Simulation summary

At the transition-state theory on rev-vdW-DF2//r2SCAN+rVV10 level, the reaction CH3O3S* + H2O → MeSO3H + OH* at a full inhibitor layer of methanesulfonic acid (bound by MeSO3H + OH* → CH3SO3* + H2O; 3.4 per nm²) on amorphous SiO<sub>2</sub> with 4.1×10¹⁴ OH/cm² (surface cell area 1.45 nm², p = 10 Pa) (remark: r2SCAN+rVV10 missed its lab check on layers' densities and losses; one patch of a glass that a learned potential made; the slab has a lower form) shows a Arrhenius activation energy of the reaction from the adsorbed state (250 °C) of 0.88 eV, a log10 of the rate constant of the reaction from the adsorbed state in s⁻¹ (250 °C) of 2.1, a log10 of the reverse rate constant in s⁻¹ (250 °C) of 6.8 and a log10 of the reaction probability per collision (250 °C) of -9.1.
According to transition-state theory on r2SCAN+rVV10, the reaction Hf(NEtMe)4 → C12H31HfN4* + H* (by C-H scission, with further changes of bonds; Hf(NEtMe)4 = tetrakis(ethylmethylamido)hafnium) on clean TiSi<sub>2</sub>(001) with the C54 structure (surface cell area 1.57 nm², p = 10 Pa) (remark: this method missed its lab check on sticking probabilities; includes a rearrangement of the surface; other bonds change too; the slab has a lower form) has a Arrhenius activation energy of the reaction from the adsorbed state (250 °C) of 1.00 eV, a log10 of the prefactor of the reaction from the adsorbed state in s⁻¹ (250 °C) of 11.6 and a log10 of the rate constant of the reaction from the adsorbed state in s⁻¹ (250 °C) of 2.0.
At the transition-state theory on optB88-vdW//r2SCAN+rVV10 level, the reaction O-H* + SiH3Me → O-SiH2Me* + H2 (SiH3Me = methylsilane) on amorphous HfO<sub>2</sub> with 6.7×10¹⁴ OH/cm² (surface cell area 1.19 nm², p = 10 Pa) (remark: r2SCAN+rVV10 missed its lab check on sticking probabilities; one patch of a glass that a learned potential made; other bonds change too) shows a Arrhenius activation energy of the reaction from the adsorbed state (250 °C) of 0.64 eV, a log10 of the rate constant of the reaction from the adsorbed state in s⁻¹ (250 °C) of 4.8, a log10 of the reverse rate constant in s⁻¹ (250 °C) of 1.0 and a log10 of the reaction probability per collision (250 °C) of -5.7.
At the transition-state theory on optB88-vdW//r2SCAN+rVV10 level, the reaction [C2H5O]* + Ru(tmm)(CO)3 → [C2H5O]Ru(tmm)(CO)2* + CO (Ru(tmm)(CO)3 = tricarbonyl(trimethylenemethane)ruthenium) at a full inhibitor layer of ethanol (bound by EtOH → C2H5O* + ½ H2; 5.7 per nm²), less one molecule per cell, on bare Ru(0001) surface (surface cell area 1.57 nm², p = 10 Pa) (remark: not checked against measurements; from a constrained structure, not a true saddle; the top may be a constrained point on the way into the layer; with estimated vibrations) shows a Arrhenius activation energy of the reaction from the adsorbed state (250 °C) of 0.49 eV, a log10 of the rate constant of the reaction from the adsorbed state in s⁻¹ (250 °C) of 7.4, a log10 of the reverse rate constant in s⁻¹ (250 °C) of 4.5 and a log10 of the reaction probability per collision (250 °C) of -6.2.